First-principles data

Within PBEsol, cubic AlCoIrTi (F-43m) (at 16 GPa) (remark: without LO-TO splitting) is found to have a top zone-centre optical mode of 368 1/cm.